We ran transition-state theory on HSE06-D3(BJ)//r2SCAN+rVV10 on the reaction hexyne → C6H10(HO)* (in which the surface's Si-O bond parts, with what it took from the surface in brackets; hexyne = 3-hexyne) on amorphous SiO2 with 4.1 OH per nm² (1.45 nm² cell, gas at 10 Pa) (remark: r2SCAN+rVV10 missed its lab check on sticking probabilities; one patch of a glass that a learned potential made; the slab has a lower form; with estimated vibrations) and found that its log10 of the net rate per site in s⁻¹ at 150 °C, ignoring competing reactions is -15.2, its log10 of the net rate per site in s⁻¹ at 250 °C, ignoring competing reactions is -12.6, its log10 of the net rate per site in s⁻¹ at 350 °C, ignoring competing reactions is -10.7 and its log10 of the net rate per site in s⁻¹ at 450 °C, ignoring competing reactions is -9.4.